Calculations on RhH(PF3)3(ads) → Rh(PF3)3(ads) + H(ads) on RhAl(110) with mixed Al/Rh termination with rev-vdW-DF2 yield a Rh-H separation at the saddle point for the dissociating bond of 2.45 Å, a magnitude of the imaginary frequency at the transition state in the rigid-slab approximation of 388 cm^-1, a total net Bader charge of the adsorbed species in the TS geometry of -1.04 e and a zero-point energy correction to the forward activation energy of -0.03 eV.

With rev-vdW-DF2, we obtain for the Langmuir–Hinshelwood step RhH(PF3)4* + H* → Rh(PF3)4* + H2* on the Si termination of RhSi(011) (structure type MnP, lattice constants b < a < c) a Rh-H separation at the saddle point for the dissociating bond of 1.93 Å, a TS distance of the nascent H–H bond of 0.98 Å, a magnitude of the imaginary frequency at the transition state in the rigid-slab approximation of 112 cm^-1, a total net Bader charge of the adsorbed species in the TS geometry of -0.35 e and a zero-point energy correction to the forward activation energy of -0.05 eV.

With rev-vdW-DF2, we obtain for the decomposition of surface-bound RhH(PF3)3 to surface-bound Rh(PF3)3 and hydrogen adatom on Rh(111) a Rh-H separation at the saddle point for the dissociating bond of 2.13 Å, a magnitude of the imaginary frequency at the transition state in the rigid-slab approximation of 221 cm^-1, a total net Bader charge of the adsorbed species in the TS geometry of -0.19 e and a zero-point energy correction to the forward activation energy of -0.02 eV.